Compound  Symmetry  Functional  Result
Ca2Sb4Sn  P-4m2, no. 115  r²SCAN+rVV10  mean Bader charge on calcium atoms 1.40 e; mean Bader charge on tin atoms 0.23 e; mean Bader charge on antimony atoms -0.76 e
LiNbTeO6  R3  r2SCAN meta-GGA  mean Bader charge on lithium atoms 0.91 e; mean Bader charge on niobium atoms 2.94 e; mean Bader charge on tellurium atoms 3.56 e; mean Bader charge on oxygen atoms -1.23 e
ZnGa7Al4  P-1  r2SCAN meta-GGA  mean Bader charge on zinc atoms -0.05 e; mean Bader charge on gallium atoms -0.33 e; mean Bader charge on aluminum atoms 0.60 e
AlAuS2  Cc, no. 9  r2SCAN meta-GGA  mean Bader charge on gold atoms 0.12 e; mean Bader charge on aluminum atoms 2.34 e; mean Bader charge on sulfur atoms -1.23 e
Rh2SbSn  Pmc2_1, no. 26  r2SCAN meta-GGA  mean Bader charge on rhodium atoms -0.58 e; mean Bader charge on tin atoms 0.71 e; mean Bader charge on antimony atoms 0.44 e
MgAg5  Amm2  r2SCAN meta-GGA  mean Bader charge on magnesium atoms 1.53 e; mean Bader charge on silver atoms -0.31 e
CoNiPt  I4mm  r2SCAN meta-GGA  mean Bader charge on cobalt atoms 0.38 e; mean Bader charge on nickel atoms 0.09 e; mean Bader charge on platinum atoms -0.48 e
Au8Ge2Bi  C2/m  r2SCAN meta-GGA  mean Bader charge on gold atoms -0.24 e; mean Bader charge on germanium atoms 0.62 e; mean Bader charge on bismuth atoms 0.69 e